Computed values

With DFT-r2SCAN, we obtain for tetragonal NaMgZnF6 [P4_2nm] an absolute value of eQV_zz/h at the magnesium nucleus of 2.51 MHz, a highest ν_NQR(Mg) of 0.752 MHz, an EFG tensor eigenvalue Vzz for Zn of -4.39 ×10²¹ V/m², a (Vxx − Vyy)/Vzz at the Zn site of 0.53, an absolute value of eQV_zz/h at the zinc nucleus of 12.9 MHz and a highest ν_NQR(Zn) of 3.70 MHz.
With r2SCAN+rVV10, we obtain for monoclinic BaCaLa2Te4 [P2/m] an absolute value of eQV_zz/h at the calcium nucleus of 0.108 MHz and a highest ν_NQR(Ca) of 0.021 MHz.
With DFT-r2SCAN, we obtain for rhombohedral Ba3Pb(BO3)3 [R-3] an absolute value of eQV_zz/h at the boron nucleus of 2.54 MHz and a highest ν_NQR(B) of 1.30 MHz.
With DFT-r2SCAN, we obtain for Hf5Zr2N2 [C2/m] an absolute value of eQV_zz/h at the nitrogen nucleus of 0.166 MHz and a highest ν_NQR(N) of 0.151 MHz.
With DFT-r2SCAN, we obtain for SrCuMnS3 [P21/m] an absolute value of eQV_zz/h at the copper nucleus of 8.69 MHz, a highest ν_NQR(Cu) of 4.70 MHz, an EFG tensor eigenvalue Vzz for Mn of 1.64 ×10²¹ V/m², a (Vxx − Vyy)/Vzz at the Mn site of 0.31, an absolute value of eQV_zz/h at the manganese nucleus of 13.1 MHz and a highest ν_NQR(Mn) of 3.86 MHz.
Calculations on monoclinic C15H5BBr6F2N2 [C2/c] with r2SCAN+rVV10 yield an absolute value of eQV_zz/h at the nitrogen nucleus of 2.34 MHz, a highest ν_NQR(N) of 2.11 MHz, an EFG tensor eigenvalue Vzz for F of 14.8 ×10²¹ V/m² and a (Vxx − Vyy)/Vzz at the F site of 0.06.
With DFT-r2SCAN, we obtain for V2Ir3Al [P4/mmm] an absolute value of eQV_zz/h at the aluminum nucleus of 1.49 MHz and a highest ν_NQR(Al) of 0.448 MHz.
With DFT-r2SCAN, we obtain for rhombohedral CaPd4Zn2Al [R-3m] an absolute value of eQV_zz/h at the zinc nucleus of 12.3 MHz, a highest ν_NQR(Zn) of 3.69 MHz, an EFG tensor eigenvalue Vzz for Al of -0.98 ×10²¹ V/m², a (Vxx − Vyy)/Vzz at the Al site of 0.00, an absolute value of eQV_zz/h at the aluminum nucleus of 3.46 MHz and a highest ν_NQR(Al) of 1.04 MHz.
With r2SCAN+rVV10, we obtain for rhombohedral Tl2BaCaI6 [R3] an absolute value of eQV_zz/h at the calcium nucleus of 0.114 MHz and a highest ν_NQR(Ca) of 0.024 MHz.
Calculations on Zr2MnPd [P4/mmm] with DFT-r2SCAN yield an absolute value of eQV_zz/h at the manganese nucleus of 5.85 MHz, a highest ν_NQR(Mn) of 1.76 MHz, an EFG tensor eigenvalue Vzz for Pd of -3.49 ×10²¹ V/m², a (Vxx − Vyy)/Vzz at the Pd site of 0.00, an absolute value of eQV_zz/h at the palladium nucleus of 55.7 MHz and a highest ν_NQR(Pd) of 16.7 MHz.
With r2SCAN+rVV10, we obtain for trigonal KUTaS6 [P312] an absolute value of eQV_zz/h at the sulfur nucleus of 4.37 MHz and a highest ν_NQR(S) of 2.33 MHz.
Calculations on orthorhombic BiInO3 [Pcca] with DFT-r2SCAN yield an absolute value of eQV_zz/h at the indium nucleus of 92.9 MHz and a highest ν_NQR(In) of 15.3 MHz.